ReAl$_{12}$ (Im-3, cubic) by HISS => density of states within about 0.4 eV of the Fermi level 0.180 states/eV per atom
(110)-oriented WCo$_2$Al surface (P4/mmm, tetragonal), film thickness 7.6 Å by DFT-HSE06 => theoretical band gap 0.00 eV
ScAu8Ga2 (P-1), (001) surface, 14.8 Å film by DFT-r2SCAN => work function 4.67 eV
A15 V3Si (Pm-3n), Ru substituting for V, 1 in 24 by DFT-HSE06 (remark: doubtful: it includes the strain energy of another functional's geometry) => substitution energy -1.38 eV
(100)-oriented Rh$_5$Ge$_2$Si surface (Pbam, orthorhombic), film thickness 13.4 Å by rev-vdW-DF2 (remark: doubtful: it includes the strain energy of another functional's geometry) => surface energy 1.81 J/m²
(110)-oriented Rb$_3$TaSe$_2$Po$_2$ surface (Fmm2, orthorhombic), film thickness 21.2 Å by DFT-PBEsol => electron affinity 3.33 eV
(010)-oriented tungsten diarsenide surface (C2/m, monoclinic), film thickness 9.9 Å by r2SCAN+SOC => density of states within about 0.2 eV of the Fermi level 0.389 states/eV per atom
tetragonal Cu2CeSi2 (I4/mmm), (100) surface plane, d_slab = 4.0 Å by DFT-r2SCAN => surface energy 1.70 J/m²
Ru$_2$PtGa$_3$ (P4/mmm, tetragonal), neutral gallium vacancy (VGa) (next to 6 Ga, 4 Pt and 4 Ru), 24-atom host supercell by DFT-r2SCAN => density of states within about 0.4 eV of the Fermi level 0.631 states/eV per atom
Rb2PbO3 (Pnma), (110) surface, 7.9 Å film by DFT-HSE06 => surface energy 0.31 J/m²
(010)-oriented CuTiGe surface (Pnma, orthorhombic), film thickness 3.8 Å by PET-MAD-S 1.6 (machine-learned potential) => surface energy 1.74 J/m²
(110)-oriented Y$_2$ZnAl surface (P4/mmm, tetragonal), film thickness 5.0 Å by HSE12+SOC (remark: doubtful) => density of states within about 0.2 eV of the Fermi level 0.715 states/eV per atom